DFT results

formula	symmetry	functional	mean distance from the Be site to its 3 nearest neighbours [Å]
Sr4BeCdP2As2	Pm	r²SCAN	2.314